Relaxed structures from a DFT study of the reaction Ru(dmpd)2* + H* → Ru(dmpd)* + Hdmpd* on Ru(0001) precovered with 10.1 H per nm²

They can include metastable forms and reference structures, such as a clean host or a free molecule. Learned potentials proposed many of the starting structures, and made any amorphous part.

A slab (H16Ru100), relaxed in rev-vdW-DF2 with the first 50 atoms held:
116
Lattice="13.5531 0 0 -6.7765 11.7373 0 0 0 27.5" pbc="T T F"
Ru 0 1.565 6
Ru 2.711 1.565 6
Ru 5.421 1.565 6
Ru 8.132 1.565 6
Ru 10.842 1.565 6
Ru -1.355 3.912 6
Ru 1.355 3.912 6
Ru 4.066 3.912 6
Ru 6.777 3.912 6
Ru 9.487 3.912 6
Ru -2.711 6.26 6
Ru 0 6.26 6
Ru 2.711 6.26 6
Ru 5.421 6.26 6
Ru 8.132 6.26 6
Ru -4.066 8.607 6
Ru -1.355 8.607 6
Ru 1.355 8.607 6
Ru 4.066 8.607 6
Ru 6.776 8.607 6
Ru -5.421 10.955 6
Ru -2.711 10.955 6
Ru 0 10.955 6
Ru 2.711 10.955 6
Ru 5.421 10.955 6
Ru 1.355 0.782 8.138
Ru 4.066 0.782 8.138
Ru 6.777 0.782 8.138
Ru 9.487 0.782 8.138
Ru 12.198 0.782 8.138
Ru 0 3.13 8.138
Ru 2.711 3.13 8.138
Ru 5.421 3.13 8.138
Ru 8.132 3.13 8.138
Ru 10.843 3.13 8.138
Ru -1.355 5.477 8.138
Ru 1.355 5.477 8.138
Ru 4.066 5.477 8.138
Ru 6.777 5.477 8.138
Ru 9.487 5.477 8.138
Ru -2.711 7.825 8.138
Ru 0 7.825 8.138
Ru 2.711 7.825 8.138
Ru 5.421 7.825 8.138
Ru 8.132 7.825 8.138
Ru -4.066 10.172 8.138
Ru -1.355 10.172 8.138
Ru 1.355 10.172 8.138
Ru 4.066 10.172 8.138
Ru 6.777 10.172 8.138
Ru -1.357 3.911 10.249
Ru 1.357 3.915 10.25
Ru 4.07 3.908 10.25
Ru 0.002 6.26 10.243
Ru 2.711 6.259 10.243
Ru 0.001 1.568 10.261
Ru 2.712 1.567 10.26
Ru 5.426 1.565 10.259
Ru 8.131 1.567 10.269
Ru 10.838 1.566 10.259
Ru 6.781 3.908 10.259
Ru 9.484 3.908 10.26
Ru -2.71 6.255 10.256
Ru 5.423 6.255 10.257
Ru 8.133 6.252 10.256
Ru -4.063 8.604 10.259
Ru -1.351 8.605 10.257
Ru 1.356 8.607 10.256
Ru 4.063 8.604 10.256
Ru 6.775 8.605 10.258
Ru -5.42 10.96 10.26
Ru -2.705 10.957 10.258
Ru 0.001 10.96 10.257
Ru 2.708 10.961 10.257
Ru 5.417 10.958 10.258
Ru 6.789 0.78 12.321
Ru 9.481 0.782 12.319
Ru 5.431 3.124 12.313
Ru 8.137 3.119 12.324
Ru 10.842 3.127 12.313
Ru 1.359 10.21 12.336
Ru 1.357 0.783 12.402
Ru 4.1 0.802 12.369
Ru 12.172 0.803 12.367
Ru -0.026 3.137 12.364
Ru 2.748 3.136 12.364
Ru -1.358 5.446 12.357
Ru 4.081 5.445 12.358
Ru 6.779 5.439 12.369
Ru 9.495 5.438 12.368
Ru 1.362 5.463 12.39
Ru -2.707 7.821 12.397
Ru 0.005 7.837 12.396
Ru 2.715 7.835 12.397
Ru 5.423 7.822 12.396
Ru 8.137 7.822 12.392
Ru -4.062 10.17 12.394
Ru -1.332 10.19 12.362
Ru 4.05 10.191 12.362
Ru 6.778 10.173 12.396
H -0.044 1.599 13.417
H 2.748 1.595 13.415
H 1.356 3.931 13.404
H -2.704 6.208 13.413
H 0.007 6.238 13.401
H 2.71 6.236 13.403
H 5.419 6.208 13.414
H 8.132 6.197 13.406
H -4.061 8.596 13.433
H -1.336 8.617 13.422
H 1.358 8.63 13.414
H 4.043 8.62 13.422
H 6.771 8.597 13.431
H -5.422 10.965 13.436
H -2.663 10.99 13.411
H 5.371 10.991 13.413
